DFT results

Calculations on an N atom (in a molecule with no bond to the surface; bonded to 2 H and C; accepting an H bond from O, donating an H bond to O) of intact adsorbed MeNH2 on amorphous SiO2 with 4.1 OH per nm² (coverage 0.69 per nm²) with PBEsol ΔSCF on r2SCAN+rVV10 geometries (remark: its lab check passed, but had no case like this; one small patch, and a learned potential made the glass; the surface is metastable, as it has a lower form) yield a BE(N 1s) relative to E_vac of the surface prior to adsorption (single-line experimental calibration) of 405.45 eV.

With harmonic transition-state theory on optB88-vdW//rev-vdW-DF2, we obtain for the reaction TiCl4* → TiCl3* + Cl* on Al-terminated γ-TiAl(110) precovered with 6.6 C2H5 per nm² (A = 1.37 nm²) (remark: the same calculation in rev-vdW-DF2 missed its lab check on clean surfaces' barriers; the saddle has no imaginary mode on a rigid slab; the surface itself rearranges; the layer rearranges into a higher form than its reference, and a lower one may exist; may include a further rebuilding of the surface; may be too fast, as any rise to the separated fragments isn't counted) a log₁₀ of the reaction probability per gas-surface collision at 300 °C, without blocking by the layer of -12.5.

With HSE06, we obtain for a F atom occupying an O lattice site adjacent to a C atom occupying an O lattice site (FO–CO) in bixbyite In₂O₃ (No. 206) (charge 0, spin 1/2, about C1 symmetry, nucleus: O with 4 In at 2.13 to 2.22 Å, 3.42 Å from the atom with the most spin) (remark: this charge is never the stable one) a spin-up minus spin-down p occupation in the atom's PAW sphere of 0.025 electrons.

With HSE06 ΔSCF on r2SCAN+rVV10 geometries, we obtain for a C atom (in a molecule with no bond to the surface; bonded to 3 H and C; one of 12 alike) of intact adsorbed Hf(OtBu)4 on (0001) surface of β-Si₃N₄ with NH₂ and NH coverages of 6.0 and 6.0 nm⁻² (at a coverage of 0.67/nm²) (remark: its lab check passed, but had no case like this) a BE(C 1s) relative to E_vac of the surface prior to adsorption (single-line experimental calibration) of 289.36 eV.